Computed values

| Crystal | Symmetry | System | Theory | Remark | Result |
|---|---|---|---|---|---|
| gas-phase ion-pair formation e⁻ + CF2CFCF2 → CF2=C=CF2⁺ + F⁻ + e⁻ | - | parent molecule: pentafluoroallyl radical | ωB97M-V//ωB97X-D3(BJ) | not checked against measurements | E_th (thermochemical, 0 K) 9.48 eV |
| pristine Ru(0001) | - | reaction Ru(EtCp)2 → C14H17Ru* + H* (by C-H scission; Ru(EtCp)2 = bis(ethylcyclopentadienyl)ruthenium), 1.01 nm² supercell, gas pressure 10 Pa | transition-state theory on optB88-vdW//r2SCAN+rVV10 | r2SCAN+rVV10 missed its lab check on sticking probabilities; a higher saddle may lie on the way; crowded by its periodic images; the adsorbed molecule has a nearly broken bond | E_a(from adsorbed state, 250 °C) in the Arrhenius rate law 0.33 eV; log k (base 10, k in s⁻¹) for the surface reaction from the adsorbed state at 250 °C 9.8 |
| gas-phase reaction AlEt2Cl + HF → AlEtFCl + C2H6 | - | - | CCSD(T)//PBE0-D3(BJ) | - | reaction enthalpy change, ΔH_rxn (298 K) -192.0 kJ mol⁻¹ |
| pristine Cu(111) | - | reaction [C4H9S]* + AlMe2(OiPr) → Me* + [C4H9S]AlMe(OiPr) (AlMe2(OiPr) = isopropoxodimethylaluminium) at a full inhibitor layer of butanethiol (bound by BuSH → C4H9S* + ½ H2; 6.1 per nm²), less one molecule per cell,, 1.48 nm² of surface per supercell | rev-vdW-DF2//r2SCAN+rVV10 | not checked against measurements; an unconfirmed saddle | E_TS relative to the separated reactants 0.36 eV; activation barrier from the adsorbed state 0.95 eV |
| pristine W(110) | - | reaction Al(iBu)3 → Al(iBu)2* + iBu* (Al(iBu)3 = triisobutylaluminium), 1.48 nm² supercell, gas pressure 10 Pa | transition-state theory on optB88-vdW//r2SCAN+rVV10 | r2SCAN+rVV10 missed its lab check on sticking probabilities | log10(net TOF / s⁻¹) at 150 °C, without competing reactions 4.3; log10(net TOF / s⁻¹) at 250 °C, without competing reactions 4.2; log10(net TOF / s⁻¹) at 350 °C, without competing reactions 4.2; log10(net TOF / s⁻¹) at 450 °C, without competing reactions 4.1 |
| Mg2Ir5GaB2 | P4/mbm | r2SCAN structure | r2SCAN + Boltzmann transport with a constant mean free path | this method missed its lab check | low-field Hall coefficient R_0 for H ∥ a at T = 295 K 4.14 ×10⁻¹⁰ m³/C; initial slope dρ_H/dB of the ordinary Hall resistivity at 295 K for B ∥ c (negative if electron-like) 1.75 ×10⁻¹⁰ m³/C; ordinary Hall effect (OHE) coefficient averaged over orientations at 295 K (weak field, negative for electrons) 3.34 ×10⁻¹⁰ m³/C |
| TiSi2(001) (Strukturbericht C54, clean surface) | - | surface Ti atom (bonded to 8 Si, and to Cl of the adsorbate; 0.1 Å above the adsorbate-free surface's top heavy atom) beside reacted SiMe3Cl (split into C3H9Si (on Si and Ti) and Cl (on Ti)), areal coverage of 0.64 per square nanometer | r2SCAN ΔSCF on r2SCAN+rVV10 geometries | its lab check passed, but had no case like this; the thin slab distorts; the surface is metastable, as it has a lower form; its calibration, in a metal, may not carry over; other products may be lower | titanium 2p3/2 electron binding energy below the Fermi level after calibration against a single experimental peak 454.29 eV |
| hydroxylated monoclinic ZrO2(001), with 7.5 bridging OH per nm² | - | reaction O-H* + HfCp(NMe2)3 → O-Hf(C5H5)(NMe2)2* + HNMe2 (first ligand exchange), 1.07 nm² cell | r2SCAN+rVV10 | this method missed its lab check on barriers; crowded by its periodic images; includes a rearrangement after desorption | maximum rise in energy from any state to a later one on the full reaction and desorption profile 0.22 eV |